We ran r2SCAN+U+rVV10 on cubic CsBiMn<sub>4</sub>Cl<sub>6</sub> [F-43m, no. 216] and found that its volume per atom is 38.8 Å³ per atom.

We ran r2SCAN meta-GGA on tetragonal Mg<sub>2</sub>Ru<sub>3</sub>PdSn<sub>2</sub> [P-4m2, no. 115] and found that its ΔE<sub>f</sub> is -0.29 eV atom⁻¹.

We ran r2SCAN+rVV10 on monoclinic Bi<sub>2</sub>Ni<sub>5</sub>O<sub>12</sub> [C2/m, no. 12] and found that its ΔE<sub>f</sub> is -1.10 eV atom⁻¹.

We ran PBE against the same structure on cubic LuAuGe [F-43m, no. 216] (compare: structure) and found that its GGA-PBE energy difference, this structure minus the lower one in the trial report is 51 meV/atom.